Simulation summary

- GeLa2Ni4P3 [P4mm], neutral phosphorus-on-nickel antisite (next to 2 Ge and 2 P), 30-atom cell: PBEsol N(E) within ~0.4 eV of EF 0.436 states/eV per atom